Simulation summary

Formula	Space group	Case	Method	Remark	Top optical phonon [cm⁻¹]
ordered Ga0.5Al0.5As0.5Sb0.5	#160	+1.5% shear strain between [1-100] and [11-20]	SevenNet-l3i5+D3(BJ) (machine-learned potential)	without LO-TO splitting	312
YAlO3	#156	-	SevenNet-0+D3(BJ) (machine-learned potential)	without LO-TO splitting	725
hcp Au	P63/mmc	+1.6% biaxial strain in the (11-20) plane	GGA-PBE	without LO-TO splitting	124
ordered LiCl0.5Br0.5	#156	-	SevenNet-l3i5 (machine-learned potential)	without LO-TO splitting	369
Ta3SiC4	#215	-	PET-OMat-S (machine-learned potential)	without LO-TO splitting	691
cubic K3Sb	-	at 1 GPa	r2SCAN meta-GGA	without LO-TO splitting	127
MgCu2	#227	at 5 GPa	RPBE	without LO-TO splitting	337
Al3P2As	#156	-1% uniaxial strain along [0001]	GGA-PBE	without LO-TO splitting	459